First-principles data

Compound, Case, Method, Remark, Result
CH₃CH(CH₃)NCHCH₃ on the Al/Ni-terminated (110) surface of NiAl, -, rev-vdW-DF2, -, "d_min(N–Al), adsorbate N to surface Al 2.07 Å; d_max(C-C) within the adsorbate 1.53 Å; longest C-N bond length in the adsorbate 1.48 Å"
BuNH2 adsorbed on amorphous Al2O3 with 7.2 OH per nm², 0.90 intact molecules per nm², r2SCAN+rVV10, "one small patch, and a learned potential made the glass; the surface is metastable, as it has a lower form", d_min(N_ads-Al_surf) 2.06 Å; maximum change in C–N bond length upon adsorption 0.026 Å; largest C-C bond length change upon adsorption -0.010 Å